DFT results

Q: What does ωB97X-D3(BJ) give for gaseous NiH(dmamp) (name: (1-dimethylamino-2-methyl-2-propoxo)hydridonickel)?
A: The charge on the Ni atom from Hirshfeld population analysis (HPA) is 0.25 e, the q_Hirshfeld(terminal H on central Ni) is -0.19 e, the Hirshfeld charge on the 1-dimethylamino-2-methyl-2-propoxo ligand is -0.06 e, the Hirshfeld spin population ρ_spin(Ni) is 1.70, the net Hirshfeld spin population at the lone H ligand of the central Ni is 0.04 and the Hirshfeld spin population on the 1-dimethylamino-2-methyl-2-propoxo ligand is 0.26.

Q: What does ωB97X-D3(BJ) give for gaseous NiCl2(tmeda)⁻ (doublet, rearranged, anion of: dichloro(tetramethylethylenediamine)nickel)?
A: The charge on the Ni atom from Hirshfeld population analysis (HPA) is -0.05 e, the lowest Cl Hirshfeld atomic charge is -0.48 e, the highest Hirshfeld charge on any Cl atom is -0.45 e, the Hirshfeld spin population ρ_spin(Ni) is 0.94 and the Hirshfeld spin on each Cl is 0.02.